{"formula": "third transition state in the aqueous cleavage of the Si-O bond of Si(OH)F2-OSiH3 (a cluster model of SiO2) by water (helped by HF)", "case": "3 further explicit waters, etchant at 1 mol/L, associative path; at this point: H transfer", "xc": "ωB97M-V/SMD//B3LYP-D4", "Si-O Wiberg bond order (bond to the leaving group)": 0.44, "intrinsic atomic orbital charge on the central Si [e]": 1.97, "intrinsic atomic orbital charge on the leaving O [e]": -0.91}
{"formula": "second transition state in the aqueous cleavage of the Si-O bond of SiH-O at a corner of the cage Si4O6, whose other corners bear H (a cluster model of hydrogen silsesquioxane) by OH⁻", "case": "3 further explicit waters, etchant at 1 mol/L, associative path; at this point: 2 H transfers", "xc": "ωB97M-V/SMD//B3LYP-D4", "Si-O Wiberg bond order (bond to the leaving group)": 0.55, "intrinsic atomic orbital charge on the central Si [e]": 1.59, "intrinsic atomic orbital charge on the leaving O [e]": -1.04}
{"formula": "third transition state in the aqueous cleavage of the Si-O bond of Si(OH)2F-OSi(OH)3 (a cluster model of SiO2) by water (helped by H3PO4)", "case": "3 further explicit waters, etchant at 1 mol/L, associative path; at this point: Si-O breaks", "xc": "ωB97M-V/SMD//B3LYP-D4", "Si-O Wiberg bond order (bond to the leaving group)": 0.21, "intrinsic atomic orbital charge on the central Si [e]": 1.97, "intrinsic atomic orbital charge on the leaving O [e]": -0.88}
{"formula": "first transition state in the aqueous cleavage of the Si-O bond of Si(OH)F2-OH by HF", "case": "3 further explicit waters, etchant at 1 mol/L, associative path; at this point: Si-F forms and H transfer", "xc": "ωB97M-V/SMD//B3LYP-D4", "Si-O Wiberg bond order (bond to the leaving group)": 0.80, "intrinsic atomic orbital charge on the central Si [e]": 2.02, "intrinsic atomic orbital charge on the leaving O [e]": -0.93, "Si-F Wiberg bond order (forming bond)": 0.19}
{"formula": "intermediate in the aqueous cleavage of the Si-O bond of Si(OSiH3)2(CH3)-OSiH3 (a cluster model of a low-k organosilicate) by water (helped by H2SO4)", "case": "3 further explicit waters, etchant at 1 mol/L, its parts already together, associative path; at this point: adduct", "xc": "ωB97M-V/SMD//B3LYP-D4", "Si-O Wiberg bond order (bond to the leaving group)": 0.32, "intrinsic atomic orbital charge on the central Si [e]": 1.77, "intrinsic atomic orbital charge on the leaving O [e]": -0.84}
{"formula": "the first intermediate in the aqueous cleavage of the Si-O bond of SiF3-OSi(NH2)3 (a cluster model of silicon oxynitride) by HF", "case": "3 further explicit waters, etchant at 1 mol/L, associative path; at this point: adduct", "xc": "ωB97M-V/SMD//B3LYP-D4", "Si-O Wiberg bond order (bond to the leaving group)": 0.69, "intrinsic atomic orbital charge on the central Si [e]": 2.04, "intrinsic atomic orbital charge on the leaving O [e]": -1.02}
{"formula": "third transition state in the aqueous cleavage of the Si-O bond of Si(OH)-O at a corner of the cube Si8O12, whose other corners bear H (a cluster model of SiO2) by HF with H3O⁺", "case": "3 further explicit waters, etchant at 1 mol/L, its parts already together, associative path; at this point: Si-O breaks and H transfer", "xc": "ωB97M-V/SMD//B3LYP-D4", "Si-O Wiberg bond order (bond to the leaving group)": 0.41, "intrinsic atomic orbital charge on the central Si [e]": 1.92, "intrinsic atomic orbital charge on the leaving O [e]": -0.92}
{"formula": "reaction intermediate for Si–O bond cleavage by OH⁻ in the SiO2 cluster model Si(OH)2F-OSi(OH)3 in aqueous solution", "case": "6 further explicit waters, etchant at 1 mol/L, associative path; at this point: adduct", "xc": "ωB97M-V/SMD//B3LYP-D4", "Si-O Wiberg bond order (bond to the leaving group)": 0.57, "intrinsic atomic orbital charge on the central Si [e]": 1.90, "intrinsic atomic orbital charge on the leaving O [e]": -1.04}
{"formula": "2nd intermediate of Si-O scission in SiO2 wet etching (etchant H3PO4, water solvent, cluster model Si(OSiH3)3-OH)", "case": "3 further explicit waters, etchant at 1 mol/L, associative path; at this point: adduct", "xc": "ωB97M-V/SMD//B3LYP-D4", "Si-O Wiberg bond order (bond to the leaving group)": 0.34, "intrinsic atomic orbital charge on the central Si [e]": 1.88, "intrinsic atomic orbital charge on the leaving O [e]": -0.69}
{"formula": "third transition state in the aqueous cleavage of the Si-O bond of Si(OH)3-OH by HF with H3PO4", "case": "3 further explicit waters, etchant at 1 mol/L, its parts already together, associative path; at this point: Si-O breaks", "xc": "ωB97M-V/SMD//B3LYP-D4", "Si-O Wiberg bond order (bond to the leaving group)": 0.22, "intrinsic atomic orbital charge on the central Si [e]": 1.96, "intrinsic atomic orbital charge on the leaving O [e]": -0.75}
{"formula": "third intermediate in the aqueous cleavage of the Si-O bond of Si(OH)F2-OH by H3PO4", "case": "3 further explicit waters, etchant at 1 mol/L, associative path; at this point: adduct", "xc": "ωB97M-V/SMD//B3LYP-D4", "Si-O Wiberg bond order (bond to the leaving group)": 0.42, "intrinsic atomic orbital charge on the central Si [e]": 1.99, "intrinsic atomic orbital charge on the leaving O [e]": -0.71}
{"formula": "second transition state in the aqueous cleavage of the Si-O bond of Si(CH3)(OH)2-OSi(OH)3 (a cluster model of a low-k organosilicate) by HF with H3O⁺", "case": "3 further explicit waters, etchant at 1 mol/L, its parts already together, associative path; at this point: H transfer", "xc": "ωB97M-V/SMD//B3LYP-D4", "Si-O Wiberg bond order (bond to the leaving group)": 0.42, "intrinsic atomic orbital charge on the central Si [e]": 1.85, "intrinsic atomic orbital charge on the leaving O [e]": -0.94}
{"formula": "second TS of aqueous Si–O bond scission by the HF/H3O⁺ pair in Si(OSiH3)F2-OSiH3 (a molecular model of SiO2)", "case": "3 further explicit waters, etchant at 1 mol/L, its parts already together, associative path; at this point: H transfer", "xc": "ωB97M-V/SMD//B3LYP-D4", "Si-O Wiberg bond order (bond to the leaving group)": 0.49, "intrinsic atomic orbital charge on the central Si [e]": 2.01, "intrinsic atomic orbital charge on the leaving O [e]": -0.91}
{"formula": "first transition state in the aqueous cleavage of the Si-O bond of SiF3-OSi(OH)3 (a cluster model of SiO2) by water (helped by ethylenediamine)", "case": "3 further explicit waters, etchant at 1 mol/L, associative path; at this point: Si-O forms", "xc": "ωB97M-V/SMD//B3LYP-D4", "Si-O Wiberg bond order (bond to the leaving group)": 0.81, "intrinsic atomic orbital charge on the central Si [e]": 2.10, "intrinsic atomic orbital charge on the leaving O [e]": -1.02, "Si-O Wiberg bond order (forming bond)": 0.12}
{"formula": "the third transition state in the aqueous cleavage of the Si-O bond of Si(OH)3-OPO(OH)2 (a cluster model of phosphosilicate glass) by water", "case": "3 further explicit waters, in pure water, associative path; at this point: Si-O breaks", "xc": "ωB97M-V/SMD//B3LYP-D4", "Si-O Wiberg bond order (bond to the leaving group)": 0.26, "intrinsic atomic orbital charge on the central Si [e]": 1.91, "intrinsic atomic orbital charge on the leaving O [e]": -1.00}
{"formula": "second intermediate in the aqueous cleavage of the Si-O bond of SiF3-OB(OH)3⁻ (a cluster model of borosilicate glass) by water (helped by H3PO4)", "case": "3 further explicit waters, etchant at 1 mol/L, associative path; at this point: adduct", "xc": "ωB97M-V/SMD//B3LYP-D4", "Si-O Wiberg bond order (bond to the leaving group)": 0.65, "intrinsic atomic orbital charge on the central Si [e]": 1.99, "intrinsic atomic orbital charge on the leaving O [e]": -0.87}
{"formula": "second intermediate in the aqueous cleavage of the Si-O bond of Si(OSiH3)3-OH (a cluster model of SiO2) by HF with HCl", "case": "3 further explicit waters, etchant at 1 mol/L, its parts already together, associative path; at this point: adduct", "xc": "ωB97M-V/SMD//B3LYP-D4", "Si-O Wiberg bond order (bond to the leaving group)": 0.67, "intrinsic atomic orbital charge on the central Si [e]": 1.92, "intrinsic atomic orbital charge on the leaving O [e]": -0.84, "Si-F Wiberg bond order (new bond)": 0.51}
{"formula": "fourth intermediate in the aqueous cleavage of the Si-O bond of Si(OH)3-OAl(OH)2(H2O) (a cluster model of a silicate of Al) by HF", "case": "3 further explicit waters, etchant at 1 mol/L, associative path; at this point: adduct", "xc": "ωB97M-V/SMD//B3LYP-D4", "Si-O Wiberg bond order (bond to the leaving group)": 0.44, "intrinsic atomic orbital charge on the central Si [e]": 1.93, "intrinsic atomic orbital charge on the leaving O [e]": -0.89, "Si-F Wiberg bond order (new bond)": 0.51}
{"formula": "the first intermediate in the aqueous cleavage of the Si-O bond of Si(OSiH3)3-OH (a cluster model of SiO2) by H3PO4", "case": "3 further explicit waters, etchant at 1 mol/L, associative path; at this point: adduct", "xc": "ωB97M-V/SMD//B3LYP-D4", "Si-O Wiberg bond order (bond to the leaving group)": 0.69, "intrinsic atomic orbital charge on the central Si [e]": 1.86, "intrinsic atomic orbital charge on the leaving O [e]": -0.86}
{"formula": "the first intermediate in the aqueous cleavage of the Si-O bond of Si(OSiH3)(OH)2-OSiH3 (a cluster model of SiO2) by HF with H3PO4", "case": "3 further explicit waters, etchant at 1 mol/L, its parts already together, associative path; at this point: adduct", "xc": "ωB97M-V/SMD//B3LYP-D4", "Si-O Wiberg bond order (bond to the leaving group)": 0.50, "intrinsic atomic orbital charge on the central Si [e]": 1.90, "intrinsic atomic orbital charge on the leaving O [e]": -0.99, "Si-F Wiberg bond order (new bond)": 0.46}
{"formula": "the second transition state in the aqueous cleavage of the Si-O bond of Si(OH)3-OSi(OH)3 (a cluster model of SiO2) by water (helped by NH4⁺)", "case": "3 further explicit waters, etchant at 1 mol/L, associative path; at this point: H transfer", "xc": "ωB97M-V/SMD//B3LYP-D4", "Si-O Wiberg bond order (bond to the leaving group)": 0.63, "intrinsic atomic orbital charge on the central Si [e]": 1.88, "intrinsic atomic orbital charge on the leaving O [e]": -1.03}
{"formula": "first transition state in the aqueous cleavage of the Si-O bond of Si(OSiH3)F2-OSiH3 (a cluster model of SiO2) by F⁻ with NH4⁺", "case": "3 further explicit waters, etchant at 1 mol/L, its parts already together, associative path; at this point: Si-F forms", "xc": "ωB97M-V/SMD//B3LYP-D4", "Si-O Wiberg bond order (bond to the leaving group)": 0.75, "intrinsic atomic orbital charge on the central Si [e]": 2.02, "intrinsic atomic orbital charge on the leaving O [e]": -1.01, "Si-F Wiberg bond order (forming bond)": 0.17}
{"formula": "fourth transition state in the aqueous cleavage of the Si-O bond of SiF3-OSi(NH2)3 (a cluster model of silicon oxynitride) by HF", "case": "3 further explicit waters, etchant at 1 mol/L, associative path; at this point: H transfer", "xc": "ωB97M-V/SMD//B3LYP-D4", "Si-O Wiberg bond order (bond to the leaving group)": 0.40, "intrinsic atomic orbital charge on the central Si [e]": 1.96, "intrinsic atomic orbital charge on the leaving O [e]": -0.93}
{"formula": "the third intermediate in the aqueous cleavage of the Si-O bond of Si(OH)F2-OSi(OH)3 (a cluster model of SiO2) by acid hydrolysis with H3O⁺", "case": "3 further explicit waters, etchant at 1 mol/L, associative path; at this point: adduct", "xc": "ωB97M-V/SMD//B3LYP-D4", "Si-O Wiberg bond order (bond to the leaving group)": 0.39, "intrinsic atomic orbital charge on the central Si [e]": 1.99, "intrinsic atomic orbital charge on the leaving O [e]": -0.88}